Computed values

InB3N2P2 (Pmm2), +3% biaxial strain in the (010) plane
functional: GW (G0W0@HSE06)
computed lowest direct bandgap: 0.899 eV
median optical transition energy: 2.865 eV